* Sb3 Zr2 [R$\bar{3}$, rhombohedral]: r2SCAN bulk modulus B 43 GPa
* cubic double perovskite strontium aluminum niobate: r2SCAN bulk modulus B 185 GPa
* barium pentatitanate [P2$_{1}$/c, monoclinic]: r2SCAN bulk modulus B 140 GPa
* Bi4 Se1 Y5 [R$\bar{3}$m, rhombohedral]: r2SCAN+rVV10 bulk modulus B 64 GPa
* MgV4S8 [F-43m]: r2SCAN bulk modulus B 72 GPa
* Ag5 Sc1 [P$\bar{6}$2m, hexagonal]: r2SCAN bulk modulus B 99 GPa
* GeSeS [P21/c]: r2SCAN+rVV10 bulk modulus B 18 GPa
* Sc3 Se2 Si1 [P$\bar{3}$m1, trigonal]: r2SCAN+rVV10 bulk modulus B 82 GPa